{"formula": "hydroxylated Al2O3(0001) of the α phase, with 15.3 bridging OH groups per nm²", "case": "reaction O-H* + O-Al(OiPr)2* → (O)2Al(OiPr)* + iPrOH (later ligand exchange; following O-H* + Al(OiPr)3 → O-Al(OiPr)2* + iPrOH; the grafted Al is bonded to one O and two OH of the surface), simulation cell of area 1.37 nm²", "xc": "transition-state theory on r2SCAN+rVV10", "remark": "this method missed its lab check on barriers; the products lie above the transition state", "log10 of the rate constant of crossing the barrier in s⁻¹ (100 °C)": 8.8, "log10 of the rate constant of crossing the barrier in s⁻¹ (200 °C)": 9.6, "log10 of the rate constant of crossing the barrier in s⁻¹ (300 °C)": 10.2, "log10 of the rate constant of crossing the barrier in s⁻¹ (400 °C)": 10.6}
{"formula": "amorphous Cu50Ta50", "xc": "DFT (r2SCAN)", "remark": "not checked against measurements; a learned potential made the glass", "density [g/cm³]": 13.54, "rough bulk modulus [GPa]": 190}
{"formula": "pristine TiN(100)", "case": "C atom (bonded to H and 2 C, and to Ti of the surface; one of 2 alike) of intact adsorbed CoCp(CO)2, surface coverage 0.86 nm⁻²", "xc": "PBEsol ΔSCF on r2SCAN+rVV10 geometries", "remark": "its lab check passed, but had no case like this; partly dissociated, with a bond stretched by over 18%", "core-level C 1s binding energy (from the Fermi level, calibrated to one measured line) [eV]": 284.35}
{"formula": "zinc-blende GaP", "sg": "F-43m", "case": "Mg on Ga's site next to Zn on Ga's site, charge -1, spin 1/2, about Cs symmetry, nucleus: P with 3 Ga at 2.34 to 2.36 Å and 1 Zn at 2.40 Å, 3.68 Å from the atom with the most spin", "xc": "hybrid DFT (HSE06)", "remark": "probably depends on the cell's size; the isotropic part lacks core polarization", "isotropic ³¹P hyperfine coupling a [MHz]": 90.1, "axial ³¹P hyperfine coupling b (A∥ = a + 2b) [MHz]": 55.4}
{"formula": "the gas-phase ligand exchange Ni(C2H5)Cl + Zn(C2H5)2 → Ni(C2H5)2 + Zn(C2H5)Cl", "xc": "r2SCAN-D4//ωB97X-D3(BJ)", "remark": "not checked against measurements", "reaction enthalpy at 298 K [kJ/mol]": -51.8}
{"formula": "gas-phase ligand exchange between SiH(CH2CH3)(CH3)2 and Zn(C2H5)2 to form SiH(CH2CH3)2(CH3) and Zn(C2H5)(CH3)", "xc": "ωB97X-D3(BJ)", "activation entropy at 298 K and 1 bar (from separated reactants, singlet path) [J/(mol K)]": -215.1, "zero-point contribution to the activation enthalpy (from separated reactants, singlet path) [kJ/mol]": 4.0}
{"formula": "glassy TeO2", "case": "reaction Te-O + NH3 → Te-NH2 + H-O of one molecule with one Te-O bond, averaged over 3 representative bonds", "xc": "r2SCAN+rVV10", "remark": "this method missed its lab check on reaction energies; a learned potential made the glass; many such bonds gave no path; at some sites the attacked bond doesn't fully break; at some sites the search may have missed a lower form", "reaction energy (from the free gas and the empty glass, negative if favourable) [eV]": 1.09}
{"formula": "AlN (aluminum nitride)", "case": "Mg(Al)–V(Al) center, spin-polarized, total moment 2 μB at charge state +2 and 1 μB at charge state +1, not the lowest-energy structure but a metastable one at charge state +1", "xc": "DFT (r2SCAN)", "remark": "the same atoms are lower as another defect; one charge is never the lowest (negative U); such values missed their lab check", "emission width at 0 K (electron capture at charge +2) [eV]": 0.50}
{"formula": "in-plane C diffusion along the coincidence interface between Ir(111) and Si-terminated 3C-SiC(111)", "case": "domain-matched at 4:3 surface unit cells, 30° twist, SiC carrying strains of 1.9% and 1.9%", "xc": "DFT (PBEsol)", "remark": "the same calculation in r2SCAN missed its lab check; an idealized interface", "activation energy including any defect formation (along [-101]) [eV]": 1.42, "activation energy including any defect formation (along [1-21]) [eV]": 1.42, "activation energy in the easiest direction minus the bulk's [eV]": -0.32, "activation energy in the easiest direction minus the bulk's, plus the segregation energy [eV]": -1.02}
{"formula": "the reaction CH3OH* → CH3* + OH* on Mo(110) precovered with 1.1 PhMe per nm²", "case": "1.75 nm² cell", "xc": "optB88-vdW//rev-vdW-DF2", "remark": "the same calculation in rev-vdW-DF2 missed its lab check on clean surfaces' barriers", "activation barrier from the adsorbed reactant [eV]": 0.89, "reverse activation barrier from the separately adsorbed products [eV]": 2.79}
{"formula": "non-crystalline SiO2 carrying 4.1 fluorine atoms per nm² of surface", "case": "surface Si atom (bonded to 3 O and F, and to O of the adsorbate; 1.3 Å below the adsorbate-free surface's top heavy atom) beside intact adsorbed Hf(MeCp)2Me(OMe), surface coverage 0.69 nm⁻²", "xc": "r2SCAN on r2SCAN+rVV10 geometries", "remark": "one small patch, and a learned potential made the glass; the surface is metastable, as it has a lower form; partly dissociated, with a bond stretched by over 18%", "Bader charge of Si (ground state) [e]": 3.26, "Bader charge of Si (with the core hole, counting its charge) [e]": 3.48}
{"formula": "a-InGaZnO (In:Ga:Zn = 1:3:2)", "case": "O atom (bonded to 3 Ga; to 3 Ga and 1 Zn without the defect; 2.28 Å from the defect) at an O vacancy (charge 0; the missing O was bonded to 1 In, 2 Ga and 1 Zn; nearest metals In at 1.6 Å, Ga at 2.0 Å, Zn at 2.1 Å, Ga at 2.2 Å and Zn at 3.6 Å)", "xc": "DFT (r2SCAN)", "remark": "not checked against measurements; a learned potential made the glass; with the core hole its sign may differ", "initial-state O 1s binding-energy shift (relative to its element's mean in the defect-free film) [eV]": 0.20, "initial-state O 1s binding-energy shift (relative to the same atom without the defect) [eV]": 0.43}